DFT (r2SCAN) run on Na8SeS3 [Pm-3m, no. 221] finished: alloy formation enthalpy from the Fm-3m parent compounds Na2Se and Na2S = 3.812 meV/atom
DFT (r2SCAN) run on Na8Se3S [Pm-3m, no. 221] finished: alloy formation enthalpy from the Fm-3m parent compounds Na2Se and Na2S = 3.240 meV/atom